{"formula": "CN", "sg": "Pnnm", "xc": "r2SCAN", "vibrational free energy (50 K) [meV/atom]": 166, "vibrational free energy (100 K) [meV/atom]": 166, "vibrational free energy (200 K) [meV/atom]": 165, "vibrational free energy (298 K) [meV/atom]": 163, "vibrational free energy (600 K) [meV/atom]": 137, "vibrational free energy (1000 K) [meV/atom]": 63}
{"formula": "Pt-Sn compound Pt2Sn3", "sg": "P63/mmc", "xc": "r2SCAN", "vibrational free energy (50 K) [meV/atom]": 20, "vibrational free energy (100 K) [meV/atom]": 14, "vibrational free energy (200 K) [meV/atom]": -13, "vibrational free energy (298 K) [meV/atom]": -52, "vibrational free energy (600 K) [meV/atom]": -215, "vibrational free energy (1000 K) [meV/atom]": -491}
{"formula": "Ag2ZnGeTe4", "sg": "I-4", "xc": "r2SCAN+rVV10", "vibrational free energy (50 K) [meV/atom]": 19, "vibrational free energy (100 K) [meV/atom]": 11, "vibrational free energy (200 K) [meV/atom]": -18, "vibrational free energy (298 K) [meV/atom]": -60, "vibrational free energy (600 K) [meV/atom]": -230, "vibrational free energy (1000 K) [meV/atom]": -517}
{"formula": "KFeCl3", "sg": "Pnma", "xc": "r2SCAN+U", "vibrational free energy (50 K) [meV/atom]": 27, "vibrational free energy (100 K) [meV/atom]": 23, "vibrational free energy (200 K) [meV/atom]": 2, "vibrational free energy (298 K) [meV/atom]": -31, "vibrational free energy (600 K) [meV/atom]": -173, "vibrational free energy (1000 K) [meV/atom]": -422}
{"formula": "Mn2GaGe (manganese gallium germanide)", "sg": "I4mm", "xc": "r2SCAN", "vibrational free energy (50 K) [meV/atom]": 30, "vibrational free energy (100 K) [meV/atom]": 27, "vibrational free energy (200 K) [meV/atom]": 9, "vibrational free energy (298 K) [meV/atom]": -21, "vibrational free energy (600 K) [meV/atom]": -153, "vibrational free energy (1000 K) [meV/atom]": -389}
{"formula": "Zn2(BO3)(OH)", "sg": "P21", "xc": "r2SCAN", "vibrational free energy (50 K) [meV/atom]": 114, "vibrational free energy (100 K) [meV/atom]": 113, "vibrational free energy (200 K) [meV/atom]": 104, "vibrational free energy (298 K) [meV/atom]": 89, "vibrational free energy (600 K) [meV/atom]": 13, "vibrational free energy (1000 K) [meV/atom]": -138}
{"formula": "C14H24Cl12MnN8Nb6", "sg": "Fm-3m", "xc": "r2SCAN+rVV10", "vibrational free energy (50 K) [meV/atom]": 169, "vibrational free energy (100 K) [meV/atom]": 167, "vibrational free energy (200 K) [meV/atom]": 158, "vibrational free energy (298 K) [meV/atom]": 144, "vibrational free energy (600 K) [meV/atom]": 73, "vibrational free energy (1000 K) [meV/atom]": -64}
{"formula": "B1 hafnium carbide", "xc": "r2SCAN", "vibrational free energy (50 K) [meV/atom]": 67, "vibrational free energy (100 K) [meV/atom]": 66, "vibrational free energy (200 K) [meV/atom]": 56, "vibrational free energy (298 K) [meV/atom]": 39, "vibrational free energy (600 K) [meV/atom]": -48, "vibrational free energy (1000 K) [meV/atom]": -219}
{"formula": "La2Mo3O12", "sg": "C2/c", "xc": "r2SCAN", "vibrational free energy (50 K) [meV/atom]": 68, "vibrational free energy (100 K) [meV/atom]": 65, "vibrational free energy (200 K) [meV/atom]": 54, "vibrational free energy (298 K) [meV/atom]": 34, "vibrational free energy (600 K) [meV/atom]": -62, "vibrational free energy (1000 K) [meV/atom]": -243}
{"formula": "LaRhGe2", "sg": "Cmcm", "xc": "r2SCAN", "vibrational free energy (50 K) [meV/atom]": 25, "vibrational free energy (100 K) [meV/atom]": 20, "vibrational free energy (200 K) [meV/atom]": -2, "vibrational free energy (298 K) [meV/atom]": -36, "vibrational free energy (600 K) [meV/atom]": -184, "vibrational free energy (1000 K) [meV/atom]": -440}
{"formula": "CsHSO4", "sg": "P21/c", "xc": "r2SCAN", "vibrational free energy (50 K) [meV/atom]": 113, "vibrational free energy (100 K) [meV/atom]": 109, "vibrational free energy (200 K) [meV/atom]": 94, "vibrational free energy (298 K) [meV/atom]": 73, "vibrational free energy (600 K) [meV/atom]": -21, "vibrational free energy (1000 K) [meV/atom]": -195}
{"formula": "YScCF2", "sg": "P3m1", "xc": "r2SCAN", "vibrational free energy (50 K) [meV/atom]": 54, "vibrational free energy (100 K) [meV/atom]": 53, "vibrational free energy (200 K) [meV/atom]": 43, "vibrational free energy (298 K) [meV/atom]": 25, "vibrational free energy (600 K) [meV/atom]": -70, "vibrational free energy (1000 K) [meV/atom]": -252}
{"formula": "LT-zirconium molybdate", "xc": "r2SCAN", "vibrational free energy (50 K) [meV/atom]": 70, "vibrational free energy (100 K) [meV/atom]": 68, "vibrational free energy (200 K) [meV/atom]": 56, "vibrational free energy (298 K) [meV/atom]": 36, "vibrational free energy (600 K) [meV/atom]": -60, "vibrational free energy (1000 K) [meV/atom]": -241}
{"formula": "Cu3InO6", "sg": "Cmmm", "xc": "r2SCAN", "vibrational free energy (50 K) [meV/atom]": 68, "vibrational free energy (100 K) [meV/atom]": 67, "vibrational free energy (200 K) [meV/atom]": 59, "vibrational free energy (298 K) [meV/atom]": 44, "vibrational free energy (600 K) [meV/atom]": -38, "vibrational free energy (1000 K) [meV/atom]": -201}
{"formula": "Sr5CaO6", "sg": "C2/m", "xc": "r2SCAN", "vibrational free energy (50 K) [meV/atom]": 43, "vibrational free energy (100 K) [meV/atom]": 41, "vibrational free energy (200 K) [meV/atom]": 28, "vibrational free energy (298 K) [meV/atom]": 5, "vibrational free energy (600 K) [meV/atom]": -105, "vibrational free energy (1000 K) [meV/atom]": -310}
{"formula": "C8H10K2N2Zn", "sg": "C2/c", "xc": "r2SCAN+rVV10", "vibrational free energy (50 K) [meV/atom]": 176, "vibrational free energy (100 K) [meV/atom]": 174, "vibrational free energy (200 K) [meV/atom]": 163, "vibrational free energy (298 K) [meV/atom]": 146, "vibrational free energy (600 K) [meV/atom]": 67, "vibrational free energy (1000 K) [meV/atom]": -81}